Simulation summary

Task: estimate the GW (G0W0 from r²SCAN) result for orthorhombic Li₉BiSb₂ in Immm.
Answer: calculated minimum vertical band gap 1.323 eV

Task: estimate the hybrid DFT (HSE06) result for the (001) facet of monoclinic ordered Ge₀.₄Si₀.₆ in C2/c (15.5 Å layer with hydrogen surface passivation).
Answer: calculated minimum vertical band gap 1.880 eV

Q: What does HISS+SOC give for the (100) facet of tetragonal YAuO in P4/nmm (9.5 Å thick layer)?
A: The calculated minimum vertical band gap is 0.262 eV.

Task: estimate the HSE03+SOC result for the (11-20) surface of Cd2ZnS2Te in P3m1 (6.2 Å film).
Answer: calculated minimum vertical band gap 2.141 eV

Q: What does HSE03 give for rhombohedral ZnHfN₂ in R-3m?
A: The calculated minimum vertical band gap is 3.000 eV.

Q: What does r²SCAN+D3(BJ) give for a nanosheet of orthorhombic P₂S₃ (diphosphorus trisulfide) in Pmn2₁ (1-layer-thick film)?
A: The calculated minimum vertical band gap is 2.869 eV.

Q: What does hybrid DFT (HSE06) give for the (110) facet of monoclinic Tl₄ZrTe₄ in C2/m (16.2 Å thick layer)?
A: The calculated minimum vertical band gap is 1.266 eV.

Q: What does DFT (r2SCAN) give for the (001) facet of tetragonal SrSeO₄ (strontium selenate) in I4₁/a (9.1 Å thick layer)?
A: The calculated minimum vertical band gap is 4.444 eV.